Computed values

r2SCAN run on barium calcium ruthenium antimonide Ba2CaRuSb3 [Pmmm] finished: formation energy = -0.78 eV per atom
r2SCAN run on copper zinc oxide Cu2ZnO2 [Pna2_1] finished: computed band gap Eg = 0.76 eV
r2SCAN run on CuMgAuO2 [P4/mmm] finished: magnetic moment = 0.00 Bohr magnetons per atom
r2SCAN+rVV10 run on Fe2SiO3Se [P-1] finished: average volume per atom = 14.7 Å^3/atom
r2SCAN run on zirconium aluminum carbide Zr5Al3C2 [Pmma] finished: formation energy = -0.71 eV per atom
r2SCAN run on magnesium nickel hydride Mg2Ni2H [Cmce], (110) surface plane, spin-restricted finished: electron work function = 3.57 eV
r2SCAN run on Zr2SiN4 [P212121] finished: density ρ = 5.17 g/cm³, energy relative to competing phases = 35 meV per atom, atomization energy per atom = 6.63 eV per atom
r2SCAN run on Fe3Co2Rh3 intermetallic [R-3m] finished: maximum local moment m_max = 3.33 Bohr magnetons, saturation magnetization = 1.87 T, abs(P(EF)) = 70 %, FM stabilisation energy against the most favourable competing order = 111 meV per magnetic atom
r2SCAN run on CsSr4YAs4 [P21/c] finished: density ρ = 4.04 g/cm³, energy relative to competing phases = 110 meV per atom, atomization energy per atom = 3.57 eV per atom
r2SCAN+rVV10 run on barite-type PbCrO4 finished: formation energy = -1.78 eV per atom [experiment: PbCrO4 (P21/c): formation enthalpy = -930.9 kJ/mol (298.15 K)]
r2SCAN run on La2PdSiO6 [P-1] finished: formation energy = -2.92 eV per atom
r2SCAN run on Nb4VN6 [P-31m] (remark: the magnetic order is undecided) finished: maximum local moment m_max = 0.97 Bohr magnetons, saturation magnetization = 0.10 T, abs(P(EF)) = 74 %, FM stabilisation energy against the most favourable competing order = -1 meV per magnetic atom
r2SCAN run on LaPO4 [I4_1/a] finished: shear modulus = 43.3 GPa, Young's modulus of elasticity = 118 GPa [experiment: LaPO4 (monazite, P21/c): shear modulus = 52 GPa, Young's modulus = 133 GPa]
r2SCAN run on calcium gallium silicide CaGa5Si3 [Cmcm] finished: magnetic moment = 0.00 Bohr magnetons per atom
r2SCAN+U run on CdFe6In6SnO21 [P6_3/m] finished: magnetic moment = 0.00 Bohr magnetons per atom
r2SCAN+U run on Fe2NF3 [P2_1/c] finished: density ρ = 4.01 g/cm³, energy relative to competing phases = 303 meV per atom
r2SCAN run on titanium arsenide Ti4As3 [I-43d] finished: shear modulus = 77 GPa, Young's modulus of elasticity = 196 GPa
r2SCAN+U run on platinum gold chromium oxide PtAu2CrO6 [P2_1/c] (remark: the magnetic order is undecided) finished: maximum local moment m_max = 2.16 Bohr magnetons, saturation magnetization = 0.21 T, abs(P(EF)) = 73 %, FM stabilisation energy against the most favourable competing order = -1 meV per magnetic atom
r2SCAN+rVV10 run on yttrium titanium fluoride Y4TiF16 [P-1] finished: density ρ = 4.18 g/cm³
r2SCAN run on Pd2FeGa intermetallic [I4/mmm] finished: formation energy = -0.37 eV per atom
r2SCAN+rVV10 run on Ag2Zn2O3(O2) [C2] finished: formation energy = -0.74 eV per atom
r2SCAN+rVV10 run on yttrium silver antimonide YAg3Sb2 [P4/nmm] finished: formation energy = -0.47 eV per atom
r2SCAN run on holmium chromium cobalt silicide HoCrCoSi2 [P4/nmm] finished: density ρ = 7.16 g/cm³, energy relative to competing phases = -35 meV per atom, total DOS at the Fermi energy = 0.31 per eV per atom
r2SCAN+rVV10 run on Bi2SnS5 [Pmn21] finished: computed min. direct gap = 0.07 eV
r2SCAN+rVV10 run on Li2GaAlTe4 [I-4] finished: average volume per atom = 29.6 Å^3/atom
r2SCAN+U run on Zn2Fe3In6VO18 [P-62m] finished: density ρ = 6.22 g/cm³, energy relative to competing phases = 6 meV per atom
r2SCAN run on Co8Al intermetallic [I4/mmm] finished: magnetic moment = 1.53 Bohr magnetons per atom
r2SCAN+rVV10 run on IrN2O7 [Cm] finished: density ρ = 3.85 g/cm³, atomization energy per atom = 4.09 eV per atom, total DOS at the Fermi energy = 0.153 per eV per atom
LDA run on Y3FeNi intermetallic [C2/m], (10-1) surface plane, spin-restricted finished: E_surf = 1.04 J/m²
r2SCAN run on barium copper oxide BaCu4O5 [P4/m] finished: formation energy = -1.17 eV per atom
r2SCAN run on Ba6AuScHf2Ge2O18 [I4/mmm] finished: shear modulus = 102 GPa, Young's modulus of elasticity = 254 GPa
r2SCAN run on Ca3NbO5 [C2/m] finished: maximum local moment m_max = 0.39 Bohr magnetons, saturation magnetization = 0.00 T, FM stabilisation energy against the most favourable competing order = -25 meV per magnetic atom